DFT results

LiPt2 (space group Fd-3m); r2SCAN; real part of the dielectric constant at a wavelength of 633 nm: -21; imaginary dielectric function ε2(633 nm): 28
CaRh6Sb3As (space group P-6m2); r2SCAN; real part of the dielectric constant at a wavelength of 633 nm: 7.1; imaginary dielectric function ε2(633 nm): 20
Cu2Ag7 (space group I4/mmm); r2SCAN; real part of the dielectric constant at a wavelength of 633 nm: -16; imaginary dielectric function ε2(633 nm): 2.5
La3Sn2Ge2 (space group Immm); r2SCAN; real part of the dielectric constant at a wavelength of 633 nm: 2.9; imaginary dielectric function ε2(633 nm): 13
MgNi6As4 (space group P-6m2); r2SCAN; real part of the dielectric constant at a wavelength of 633 nm: -0.25; imaginary dielectric function ε2(633 nm): 14
Ba3SnN (space group Pm-3m); r2SCAN+rVV10; real part of the dielectric constant at a wavelength of 633 nm: 6.1; imaginary dielectric function ε2(633 nm): 6.5
La3NiAl2O9 (space group P-3m1); r2SCAN+U; real part of the dielectric constant at a wavelength of 633 nm: 3.3; imaginary dielectric function ε2(633 nm): 1.1
Ag15In4Ga (space group P4/mmm); r2SCAN; real part of the dielectric constant at a wavelength of 633 nm: -21; imaginary dielectric function ε2(633 nm): 7.6
Au6Bi5 (space group Cmmm); r2SCAN; real part of the dielectric constant at a wavelength of 633 nm: -14; imaginary dielectric function ε2(633 nm): 26
La2In3Si2 (space group C2/m); r2SCAN; real part of the dielectric constant at a wavelength of 633 nm: -5.6; imaginary dielectric function ε2(633 nm): 22
CaCu2ZnSi (space group Imm2); r2SCAN; real part of the dielectric constant at a wavelength of 633 nm: -3.6; imaginary dielectric function ε2(633 nm): 17
SrCu2Ga5 (space group Immm); r2SCAN; real part of the dielectric constant at a wavelength of 633 nm: -11; imaginary dielectric function ε2(633 nm): 35
Sc3Cu3Zn8 (space group Immm); r2SCAN; real part of the dielectric constant at a wavelength of 633 nm: -10; imaginary dielectric function ε2(633 nm): 15
Ti2TeSe3 (space group Pm); r2SCAN+rVV10; real part of the dielectric constant at a wavelength of 633 nm: 1.4; imaginary dielectric function ε2(633 nm): 9.0
Sc2FeAl3 (space group R-3m); r2SCAN; real part of the dielectric constant at a wavelength of 633 nm: 0.47; imaginary dielectric function ε2(633 nm): 16
Mg3Pd5 (space group Cmmm); r2SCAN; real part of the dielectric constant at a wavelength of 633 nm: -10; imaginary dielectric function ε2(633 nm): 21